First-principles data

At the r2SCAN+U+rVV10 level, cubic strontium manganite shows a formation energy from the elements of -2.5 eV per atom.

According to r2SCAN+U, nickel stannate (R-3) has a formation energy from the elements of -1.6 eV per atom.

At the r2SCAN meta-GGA level, Mn3Co5NiGe3 (Imm2) shows a formation energy from the elements of -0.3 eV per atom.

According to r2SCAN meta-GGA, Cu3NbSe3S (R3m) has a formation energy from the elements of -0.6 eV per atom.